Calculated properties

PBEsol run on Ag-Cu-Sn compound Ag₂CuSn (Pmn2₁, orthorhombic) finished: formation energy = 0.01 eV per atom
PW91 run on NaLaZrTiO₆ (P2/m, monoclinic) (remark: doubtful: it includes the strain energy of another functional's geometry) finished: formation energy = -3.21 eV per atom
optB88-vdW run on 1T-tantalum diselenide (P3̄m1, trigonal), nanosheet, 1 monolayer (remark: doubtful: it includes the strain energy of another functional's geometry) finished: formation energy = -0.73 eV per atom
PBEsol run on Y-Ag-Au-In compound YAg₃AuIn (R3m, rhombohedral) (remark: doubtful: it includes the strain energy of another functional's geometry) finished: formation energy = -0.34 eV per atom